With r²SCAN+rVV10, we obtain for PbSnP4N8 [Pc] a Young's modulus of 170 GPa.
Calculations on Ti13Se10S16 [P-3m1] with r²SCAN+rVV10 yield a Young's modulus of 66 GPa.
Calculations on PtAlSi [F-43m] with r²SCAN yield a Young's modulus of 121 GPa.